First-principles data

| Compound | Symmetry | Functional | Result |
|---|---|---|---|
| NbNiGe | Pnma | DFT (r2SCAN) | average partial charge on niobium by Bader partitioning 1.12 e; average partial charge on nickel by Bader partitioning -0.43 e; average partial charge on germanium by Bader partitioning -0.69 e |
| monoclinic HfTi$_{2}$Ni$_{3}$PdAs$_{4}$ | Pm | DFT (r2SCAN) | average partial charge on hafnium by Bader partitioning 1.72 e; average partial charge on titanium by Bader partitioning 1.44 e; average partial charge on nickel by Bader partitioning -0.18 e; average partial charge on palladium by Bader partitioning -0.58 e; average partial charge on arsenic by Bader partitioning -0.87 e |
| Ca3Ni3Ge | Cmcm | DFT (r2SCAN) | average partial charge on calcium by Bader partitioning 1.28 e; average partial charge on nickel by Bader partitioning -1.01 e; average partial charge on germanium by Bader partitioning -0.81 e |
| hexagonal CaScMg$_{6}$ | P$\bar{6}$m2 | DFT (r2SCAN) | average partial charge on calcium by Bader partitioning 1.18 e; average partial charge on scandium by Bader partitioning 0.96 e; average partial charge on magnesium by Bader partitioning -0.36 e |